First-principles data

oxygen on a monolayer of Ir on Pt(111) at +4% strain by the mean of r2SCAN and BEEF-vdW → adsorption energy ΔE_O at θ = 1/4 ML -2.63 eV, work-function change Δφ at 1/4 monolayer -0.07 eV, energy change on swapping the surface and subsurface layers under oxygen 0.13 eV/atom
oxygen adsorbed on a Pd bilayer on Pt(111) at a strain of +1.2% by the mean of r2SCAN and BEEF-vdW → adsorption energy ΔE_O at θ = 1/4 ML -1.38 eV, ω⊥ of adsorbed O at θ = 1/4 ML 426 cm-1, energy change on swapping the surface and subsurface layers under oxygen 0.00 eV/atom